Computed values

[r²SCAN+U] tetragonal MoO2: largest atomic moment = 1.24 μB, magnetisation = 0.67 T, size of the spin polarisation at Fermi level = 100 %, lead of parallel spins over the best other order = 95 meV per magnetic atom
[DFT-PBE] VCrLiCl6 (Pnn2): largest atomic moment = 2.96 μB, magnetisation = 0.37 T, lead of parallel spins over the best other order = 18 meV per magnetic atom
[DFT-r2SCAN] Ag2Cs2F9 (C2/m) (remark: the magnetic order is undecided): largest atomic moment = 0.41 μB, magnetisation = 0.04 T, lead of parallel spins over the best other order = 0.0 meV per magnetic atom
[r²SCAN+U] V2LiO4 (P2/m): largest atomic moment = 1.45 μB, magnetisation = 0.00 T, lead of parallel spins over the best other order = 0.0 meV per magnetic atom